crystal  space group  system  theory  hole mass (harmonic mean over directions) [m_e]
WMoS2Se2  #187  +1.5% strain applied along the [1-100] axis  LDA  0.727